ordered Sr$_{0.2}$Ca$_{0.8}$Ag (No. 123), +0.5% biaxial strain in the (001) plane by HSE06 → DOS near E$_F$ (about ±0.2 eV) 0.608 states/eV per atom